DFT results

[WC] Ti3V3Al2C4 (titanium vanadium aluminum carbide) (space group P3m1): density of states N(E) averaged over approximately EF ± 0.4 eV = 0.435 states/eV per atom
[DFT-r2SCAN] LiTi3S6 (space group P-3m1), +3% biaxial strain in the (0001) plane: density of states N(E) averaged over approximately EF ± 0.2 eV = 0.450 states/eV per atom
[PET-OMAD-S (machine-learned potential)] Ta3Ge5 (tantalum germanide) (space group P4/mmm): V/N = 16.5 A^3/atom
[PET-OMat-S (machine-learned potential)] CdZrBi2 intermetallic (space group R-3m): V/N = 28.7 A^3/atom